First-principles data

- intermetallic Ta$_2$ReOs (space group #225), (110) surface: r²SCAN work function 4.75 eV
- zirconium tantalum carbide ZrTa$_2$C$_2$ (space group #15), (11$\bar{1}$) surface: r²SCAN work function 3.24 eV
- iron aluminum silicide Fe$_3$Al$_2$Si$_3$ (space group #2), (010) surface, no spin: r²SCAN work function 4.79 eV
- intermetallic LuFe$_6$Sn$_6$ (space group #191), (10$\bar{1}$1) surface: r²SCAN work function 4.42 eV